Computed values

defect chalcopyrite Ga2HgS4, (001) in-plane biaxial strain of +0.5% by DFT (PBEsol) → static dielectric constant κ 11.6
SrSnBr4 in P4/nmm, at 1 GPa by r2SCAN+rVV10 → lattice parameter a 5.541 Å, lattice constant c 11.66 Å, mass density 4.880 g/cm3, avg. NN distance rNN 2.928 Å, distance from bromine to the closest atom in its first coordination shell 2.684 Å, distance from Br to its farthest first-shell neighbor 3.478 Å
Ba2ZrSnO6 in P4/mmm by rSCAN → electron effective mass 0.33 mₑ
GeSiN2O in Cc, uniaxially strained by -1% along [010] by HSE06@PBE → calculated minimum direct band gap 5.457 eV
PbCdF4 in R-3m by DFT (PBE) → static dielectric constant κ 17.9
NaHZnSiO4 in P2_12_12_1, (100) in-plane biaxial strain of +1.5% by DFT (PBEsol) → lattice parameter a 5.111 Å, b-axis lattice constant 7.774 Å, lattice constant c 9.475 Å, mass density 3.201 g/cm3, avg. NN distance rNN 1.609 Å, distance from sodium to the closest atom in its first coordination shell 2.447 Å
cubic PbHfO3 in Pm-3m, at 4 GPa, started as Pmmm by PBEsol0 (remark: doubtful: it includes the strain energy of another functional's geometry) → H − H(Pm-3m) 0.01 meV per atom
WHf3O8 in Pmmm by MACE-MPA-0 (machine-learned potential) → lowest q = 0 optical phonon frequency ν_opt (minus sign if imaginary) -133.8 cm⁻¹